DFT-r2SCAN gives Lu incorporated on the Hf sublattice next to Nb incorporated on the Hf sublattice in monoclinic hafnium oxide (space group P2_1/c) (most stable geometry for each charge state) (remark: the supercell may bias an open shell's anisotropy; not checked against measurements) a linear strain dependence of the formation energy under in-plane biaxial tension on (001), defect charge -1, Fermi level pinned at the valence band edge of -88 meV/% and a strain derivative of the defect formation energy under uniaxial tension along [100], charge state -1, Fermi level at the VBM of -65 meV/%.